First-principles data

| crystal | system | theory | kinetic energy of the NH along the normal (at 4.67 fs) [eV] | kinetic energy of the NH along the normal (at 10.19 fs) [eV] | kinetic energy of the NH along the normal (at 17.66 fs) [eV] | kinetic energy of the NH along the normal (at 28.11 fs) [eV] | kinetic energy of the NH along the normal (at 42.34 fs) [eV] | kinetic energy of the NH along the normal (at 61.73 fs) [eV] |
|---|---|---|---|---|---|---|---|---|
| AlN(10-10), with one OH on each top Al and one H on each top N | recoil ejection of NH from the surface, kick along the outward normal to the group NH as a whole, which has 3 N-Al bonds to the surface and whose N lies 2.25 Å below the highest atom, 0.93 nm² cell at 0 K, one trajectory after a recoil of 10.84 eV | r²SCAN molecular dynamics | 9.09 | 5.16 | 2.37 | 1.18 | 0.78 | 0.26 |